Crystal  Symmetry  Case  Theory  Remark  Result
Si-N bond breaking by acid hydrolysis (H3O⁺, aqueous) in the Si(NH2)3-N(CH3)SiH3 cluster model of SiCN  -  associative pathway, 3 additional explicit waters, etchant concentration 1 mol/L  LC-ωPBE-D3(BJ)/SMD//B3LYP-D4  this method missed its lab check; the change with temperature is unreliable; probably overstates the barrier, as another protonated group would leave first; ωB97M-V's Si-N barriers are far below those from measured etch rates  log10 of the reaction rate per bond in 1/s from the Eyring equation at 80 °C with 1 M etchant 3.1; log10 of the reaction rate per bond in 1/s from the Eyring equation at 160 °C with 1 M etchant 4.7
Ca–Cd pair (neutral atoms, isolated)  -  lowest electronic state found, head-on collision, vs. center-of-mass energy  scalar-relativistic PBE0  not checked against measurements  distance of closest approach r0 at E = 1 eV 2.591 Å; distance of closest approach r0 at E = 3 eV 2.197 Å; distance of closest approach r0 at E = 10 eV 1.757 Å; distance of closest approach r0 at E = 30 eV 1.410 Å; distance of closest approach r0 at E = 100 eV 1.083 Å; distance of closest approach r0 at E = 300 eV 0.825 Å
Cl adsorbed on clean Mo(100), coverage 15.2 nm⁻²  -  periodic surface cell, 0.79 nm² in area  rev-vdW-DF2//r²SCAN+rVV10  a rebuilt layer, which a real surface needn't reach; r2SCAN+rVV10 missed its lab check on level shifts; r2SCAN+rVV10's magnetism here may be an artefact  electronic work function 5.67 eV; change in work function from the unmodified surface 1.31 eV
the gas-phase reaction Sb(NMe2)3 → Sb(NMe2)2 + NMe2  -  -  a collision-limit estimate on r²SCAN-D4//PBE0-D3(BJ)  not checked against measurements  common logarithm of an upper bound on the high-pressure-limit rate constant in s⁻¹ at 200 °C -2.2; common logarithm of an upper bound on the high-pressure-limit rate constant in s⁻¹ at 300 °C 1.7; common logarithm of an upper bound on the high-pressure-limit rate constant in s⁻¹ at 400 °C 4.4
reaction MoH2Cp2(g) + 5 SiH2Cl2(g) → MoSi2(s) + 3 SiCl2(g) + 5 C2H2(g) + 4 H2(g) + 4 HCl(g)  -  -  ωB97M-V with measured sublimation enthalpies and rev-vdW-DF2's formation energy of the solid  this method missed its lab check  ΔrH(298 K) 14.99 eV
surface reaction SiF3N(CH3)2* → SiF2N(CH3)2* + F* on the Si-terminated IrSi(011) surface (axes b < a < c)  -  -  RPBE//rev-vdW-DF2  the saddle is mainly another motion than the bond's breaking  transition-state energy referenced to the vapor-phase reactant 0.43 eV
a-SiCN:H (39 at.% H, Si36N22C28H54)  -  reaction Si-N + H2O → Si-OH + H-N of one molecule with one Si-N bond, at one 1.79 Å bond picked for a low product, with the attacked Si bonded to 4 N, and the leaving N to 3 Si at angles of 112° and 127° to the bond, at the transition state  r²SCAN+rVV10  the glass is a bond-switching model  ν_imag (rest of the glass frozen) 1185 cm⁻¹; Si···N separation of the attacked centre and the leaving atom 1.96 Å; distance between the attacked Si and the O of the molecule 1.84 Å; separation of the migrating hydrogen from the molecule-derived oxygen 1.29 Å; distance between the leaving N and the transferred H 1.25 Å
aqueous cleavage of the Ge-Ge bond of Ge(GeH3)(OH)2-GeH3 (a cluster model of germanium) by water (helped by F⁻)  -  1 M etchant, +3 explicit H2O, direct reaction, no adduct formed  ωB97M-V/SMD//B3LYP-D4  this method missed its lab check; ωB97M-V's barriers for Ge and SiGe are far above those from measured etch rates  gas-phase electronic energy component of the Gibbs free energy of activation at 25 °C -29.1 kJ/mol; implicit solvation contribution to the free energy barrier at 25 °C 89.2 kJ/mol; zero-point vibrational energy (ZPVE) contribution to the Gibbs energy of activation at 25 °C -5.7 kJ/mol; thermal enthalpy contribution to ΔG‡ at 25 °C -4.8 kJ/mol; entropic barrier −TΔS‡ at 25 °C 65.0 kJ/mol
amorphous InGaZnO4 generated with a cooling rate of 3 K/ps  -  Ga atom (neighbours O at 1.83, 1.90, 1.95 and 2.05 Å; H at 1.70 Å; nearest metal Zn at 2.90 Å; 1.7 Å from the defect) at interstitial H (charge -1; as H on metal; nearest metals Ga at 1.7 Å, Zn at 1.9 Å, Ga at 2.4 Å, Ga at 2.6 Å and Ga at 3.2 Å)  DFT (r2SCAN)  such values missed their lab check; a learned potential made the glass; usually not the lowest form at this charge  ⁷¹Ga QCC (C_Q) 10.3 MHz; asymmetry parameter of the nuclear quadrupole interaction 0.69
an O vacancy with added H near the interface of amorphous HfO2 on amorphous In3GaZn2O8  -  0.8 Å into the amorphous HfO2 from interface 1  TASK  one site in one model; the passivant doesn't stay bonded at the defect; the defect moves or rebonds away from this site; the same calculation in HSE06 missed its lab check  +3/+1 trap level above the valence band edge of amorphous In3GaZn2O8 2.01 eV
monoclinic ZrO2  P21/c  Re on Zr's site  hybrid DFT (HSE06)  -  ZPL for capture of a valence-band hole (initial charge state 0) 2.98 eV; Franck–Condon relaxation energy on hole trapping by the 0 charge state 1.37 eV; average phonon energy ⟨ħω⟩ for hole trapping at a defect of charge 0 59 meV; lower bound on the Huang–Rhys factor S for hole capture in charge state 0 23.5; classical NMP hole-capture barrier (initial charge state 0) 0.47 eV; emission maximum assuming radiative hole capture by a center of charge 0 1.61 eV
Li–Ir pair (neutral atoms, isolated)  -  lowest-lying state found, taken as positive with the positive pole at Ir  scalar-relativistic r²SCAN  -  μ at 0.4 Å separation 1.42 D; μ at 0.45 Å separation 1.58 D; μ at 0.5 Å separation 1.73 D; μ at 0.6 Å separation 1.94 D; μ at 0.7 Å separation 1.98 D; μ at 0.8 Å separation 1.83 D
the gas-phase ligand exchange MoOF4 + SiH2Cl2 → MoOClF3 + SiH2ClF  -  -  transition-state theory with Eckart tunneling on PW6B95-D3(BJ)//ωB97X-D3(BJ)  not checked against measurements  log10(k∞/cm³ molecule⁻¹ s⁻¹) at 100 °C -21.4; log10(k∞/cm³ molecule⁻¹ s⁻¹) at 200 °C -20.0; log10(k∞/cm³ molecule⁻¹ s⁻¹) at 300 °C -19.0; log10(k∞/cm³ molecule⁻¹ s⁻¹) at 400 °C -18.2
organosilicate glass (SiCOH) with two methyl groups to three Si (modelled as Si27C18O45H54)  -  one HF molecule, at one cell's bottleneck, centred 1.94 Å from the nearest atom of the undisturbed glass, closest contact H to O 2.08 Å  PBE0-D3(BJ) on r²SCAN+rVV10 geometries  not checked against measurements; the glass is a bond-switching model; one of the path's saddles is unconfirmed, so the barrier may be too low; a lower path may be missing  percolation barrier for permeation through the glass, measured from the free gas -0.08 eV; diffusion barrier (highest point on the lowest-barrier path through the glass, relative to the lowest-energy site) 0.43 eV
amorphous SiO2 surface with Si-CH3 species at an areal density of 4.1 nm⁻²  -  surface Si atom (bonded to 2 O and C, and to C of the adsorbate; 1.8 Å below the adsorbate-free surface's top heavy atom) beside reacted GaMe3 (split into C2H6Ga (on O) and CH3 (on Si)), adsorbed at an areal density of 0.69/nm²  r²SCAN ΔSCF on r²SCAN+rVV10 geometries  its lab check passed, but had no case like this; one small patch, and a learned potential made the glass; other products may be lower  Si 2p3/2 XPS binding energy referred to the vacuum level of the surface before adsorption and calibrated to a single measured peak 106.82 eV; Si 2p3/2 binding energy shift relative to the substrate peak -1.27 eV; initial-state contribution to the Si 2p3/2 core-level shift relative to the substrate peak -1.01 eV; core-hole screening contribution to the Si 2p3/2 BE shift relative to the substrate signal -0.26 eV
AuAl  P21/m  Cl_i defect, β = 92°  DFT (r2SCAN)  not checked against measurements; a host atom left its site as it relaxed; may depend on the cell's size  formation energy relative to the most stable Cl site in the extreme Au-rich limit, where a native defect has zero formation energy 1.39 eV; formation energy relative to the most stable Cl site in the extreme Al-rich limit, where a native defect has zero formation energy 2.36 eV; formation energy relative to the most stable Cl site, at the midpoint of the chemical potential range 1.87 eV
2×1-reconstructed Si(100) slab with both atoms of every dimer singly H-terminated  -  surface Si atom (bonded to H and Si, and to 2 C of the adsorbate; 2.4 Å above the adsorbate-free surface's top heavy atom) beside reacted InMe3 (split into CH3In (on Si) and 2 × CH3 (on Si)), adsorbed at an areal density of 0.85/nm²  r²SCAN+rVV10  other products may be lower  Si-H bond distance 1.49 Å; bond distance R(Si–Si) 2.37 Å; interatomic distance of the Si-C bond (substrate to adsorbate) 1.87 Å
gas-phase ion-pair formation e⁻ + AlF3(NHMe2) → AlF2(NHMe2)⁺ + F⁻ + e⁻  -  -  B2GP-PLYP-D3(BJ)//ωB97X-D3(BJ)  not checked against measurements  thermodynamic threshold energy at 0 K 9.76 eV
amorphous Ta2O5 surface bearing 4.7 OH groups per nm²  -  MoCl5 adsorbed on a full inhibitor layer of ethanol (bound by EtOH + OH* → C2H5O* + H2O; 4.7 per nm²), 10 Pa gas pressure, 1.27 nm² cell  transition-state theory on optB88-vdW//r²SCAN+rVV10  not checked against measurements; it binds more strongly between the inhibitors; one patch of a glass that a learned potential made; rates may be too high at low temperature; the slab has a lower form; with estimated vibrations  log10 of the equilibrium site occupancy (fraction of sites) by the intact molecule at 400 °C, neglecting reactions -8.3
reaction cyclo[CH(SiH2)CHCHCHCH]* → (Cp)* + SiH2* on Si-terminated NiSi2(111)  -  -  RPBE//rev-vdW-DF2  -  activation barrier relative to the adsorbed reactant 1.11 eV
the aqueous cleavage of the Si-N bond of Si(NHSiH3)2(NH2)-NH2 (a cluster model of silicon nitride) by HF with H3O⁺  -  3 further explicit waters, etchant at 1 mol/L, its parts already together, associative path  LC-ωPBE-D3(BJ)/SMD//B3LYP-D4  this method missed its lab check; in ωB97M-V/SMD it lies below a neighboring minimum, so is no barrier from that side  ΔG(TS2, 2 H transfers) vs. separated reactants at 25 °C -61.8 kJ/mol
Ge(100)-(2×1) with each dimer carrying OH on one atom and H on the other, OH always on the same side of the row  -  reaction O-H* + WF6 → O-WF5* + HF (first ligand exchange), slab model with a 1.28 nm² lateral cell  transition-state theory on rev-vdW-DF2//r²SCAN+rVV10  r2SCAN+rVV10 missed its lab check on barriers  log10(rate/s⁻¹) per free site from the gas at 1 Torr, 100 °C 0.3; log10(rate/s⁻¹) per free site from the gas at 1 Torr, 200 °C 0.4; log10(rate/s⁻¹) per free site from the gas at 1 Torr, 300 °C 0.4; log10(rate/s⁻¹) per free site from the gas at 1 Torr, 400 °C 0.5; log10 of the rate constant in s⁻¹ from the adsorbed state at 100 °C 4.5; log10 of the rate constant in s⁻¹ from the adsorbed state at 200 °C 6.3
isolated HfO2(010) slab of 8 cation layers cleaved from the bulk polar orthorhombic Pmn21 phase  -  Miller indices referred to a 3.4 × 5.1 × 3.8 Å cell, clean surface  LDA on r²SCAN+rVV10 geometries  not checked against measurements  parent-crystal ΔE vs. bulk monoclinic (P21/c) 101.0 meV per cation
wurtzite GaN doped with 8.33% In on the cation sites  -  (0001) growth plane, +2% biaxial strain, disorder represented by a single quasi-random Ga44In4N48 supercell  DFT-PBEsol  the same calculation in r2SCAN+rVV10 missed its lab check  ordinary component of the high-frequency dielectric tensor, E ⊥ c 6.29; εzz^∞ (z ∥ c) 6.34